crystal; space group; case; functional; result
BaGaSi; P4/nmm; -; vdW-DF2; average DOS within approximately ±0.4 eV of the Fermi level 0.445 states/eV per atom
GeSi5C5Sn; P3m1; +1.6% biaxial strain in the (0001) plane, other dimensions held; r²SCAN; "average DOS within approximately ±0.4 eV of the Fermi level 0.096 states/eV per atom; average in-plane normal stress (+ tensile, − compressive) 6.049 GPa"